First-principles data

crystal  symmetry  case  theory  remark  result
Au3Dy3Sb4  I-43d  -  r2SCAN  -  atomic volume 24 Å^3/atom
Sn2InSbO8  C2/m  -  r2SCAN  -  ρ_calc 6.85 g/cm^3; decomposition energy (negative if stable) 1 meV atom⁻¹
Ga2RuLi  Fm-3m  -  r2SCAN  -  net spin moment 0.0 Bohr magnetons per atom
ScWB4  Cmmm  temperature: 600, bands: hse06, doping: 20  Boltzmann transport with scattering in proportion to the density of states (r2SCAN's bands fitted to HSE06's, with spin-orbit coupling)  -  thermopower at 600 K for electron doping of 10²⁰ cm⁻³ in the DOS scattering model -67 μV K⁻¹; Seebeck coefficient α at 600 K for 10²⁰ cm⁻³ hole doping with relaxation time τ ∝ 1/DOS -62 μV K⁻¹
Ta3Ti4N8  P-1  -  r2SCAN  -  ρ_calc 9.03 g/cm^3; cohesive energy (E_coh) 7.01 eV/atom; density of states at the Fermi energy 0.27 per eV per atom
Lu2Sc4SiS5  Cmcm  (310) surface  r2SCAN  -  surface energy γ 1.0 J/m²
Be5Te4S  P2_1  -  r2SCAN+rVV10  -  atomic volume 21 Å^3/atom
LaCaO2  I4_1/amd  -  r2SCAN  -  net spin moment 0.0 Bohr magnetons per atom
SrCu2O3  Cmmm  -  Boltzmann equation in r2SCAN+U  without scattering by spins  lattice thermal conductivity anisotropy κ_max/κ_min at 300 K (r2SCAN+U, BTE) 2.75; lowest directional κL at 300 K (r2SCAN+U, phonon BTE) 4.62 W/m·K; r2SCAN+U direction-averaged lattice thermal conductivity κL at 300 K 8.64 W/m·K
Mn2NiZnO6  R3  -  r2SCAN+U  -  bulk elastic modulus 200 GPa
Ni3Pt  P63/mmc  -  r2SCAN  -  ρ_calc 12.89 g/cm^3; decomposition energy (negative if stable) 32 meV atom⁻¹; cohesive energy (E_coh) 4.94 eV/atom; density of states at the Fermi energy 0.86 per eV per atom
NiBiPb6TlSi6O21  R3c  temperature: 300, mass of: Tl, mass: 39.0  Boltzmann equation in r2SCAN, with Tl's mass set to 39  -  mean relative phonon linewidth at 300 K (BTE, r2SCAN, one element's mass changed) 5.52 %; wave-like tunneling fraction of the lattice thermal conductivity at 300 K from the Boltzmann transport equation in r2SCAN with the mass of one element altered 60.46 %; four-phonon contribution to the total scattering rate of heat-carrying phonons at 300 K with one element's mass modified (BTE, r2SCAN) 17.8 %; phonon mean free path at 50% cumulative lattice thermal conductivity at 300 K (BTE, r2SCAN, one element's mass changed) 12.2 nm
TiLaN2  P4/nmm  -  r2SCAN+rVV10, for the best-conducting or the mean polarisation  -  threshold energy for interband transitions to give ε″ = 1 (most conductive or averaged polarisation) 0.41 eV
La2Sn2O7  Fd-3m  wavelength: 193, thickness: 2000, diameter: 50, bias: 3, gap: HSE06, bands: semilocal  AMSET (on r2SCAN's bands)  -  electron mobility in the photodiode 83.7 cm² V⁻¹ s⁻¹; hole drift mobility in the photodiode 7.4 cm² V⁻¹ s⁻¹
SnZr5Te2 (100)  I4/mcm  -  r2SCAN+rVV10  -  surface energy γ 1.4 J/m²
Sc3BiSb2  Immm  -  r2SCAN  -  ρ_calc 6.25 g/cm^3; decomposition energy (negative if stable) 7 meV atom⁻¹; cohesive energy (E_coh) 4.27 eV/atom; density of states at the Fermi energy 0.15 per eV per atom
Al7Hf3Si2 (103)  I-4m2  -  r2SCAN  -  surface energy γ 1.6 J/m²
Cd3Cs2Te4  Pnma  temperature: 100  Boltzmann equation in r2SCAN+rVV10  -  κl,avg (100 K, phonon BTE, r2SCAN) 0.87 W/m·K; minimum principal component of κph(100 K) from the BTE at the r²SCAN level 0.66 W/m·K; ratio of maximum to minimum directional lattice thermal conductivity at 100 K from the Boltzmann transport equation with the r2SCAN functional 1.57; average frequency-normalised phonon linewidth at 100 K (Boltzmann transport, r2SCAN) 1.30 %; ratio of coherence conductivity κc to total lattice thermal conductivity κL at 100 K (BTE with the r2SCAN functional) 10.00 %
MgGe3P2  I-4m2  -  r2SCAN  -  ρ_calc 3.76 g/cm^3; decomposition energy (negative if stable) 66 meV atom⁻¹; cohesive energy (E_coh) 3.56 eV/atom; density of states at the Fermi energy 0.01 per eV per atom
Y2LaCa  R-3m  -  r2SCAN  -  modulus of elasticity in shear 16 GPa; elastic modulus (E) 40 GPa
Ag2GeO3 (silver metagermanate)  P2_12_12_1  -  r2SCAN  -  atomic volume 14 Å^3/atom
MgSnN2 (magnesium tin nitride)  R-3m  carriers: electrons  PBEsol, with HSE06's band energies  -  μe (best axis, full e–ph matrix elements) 1200 cm² V⁻¹ s⁻¹; in-plane (basal) mobility of electrons in a uniaxial crystal 1200 cm² V⁻¹ s⁻¹; electron mobility along the c axis 960 cm² V⁻¹ s⁻¹; electron mobility weighted by the density-of-states effective mass to the power 3/2 99 cm² V⁻¹ s⁻¹; electron transport relaxation time τe 130 fs; magnitude of the thermoelectric power α for electron doping of 10¹⁸ cm⁻³ within that model 240 μV K⁻¹
YTmO2BrCl  P3m1  -  HSE06  4f levels left out  calculated direct band gap 5.35 eV
SrAg6Al4Ge2O12  Cm  -  r2SCAN  -  net spin moment 0.0 Bohr magnetons per atom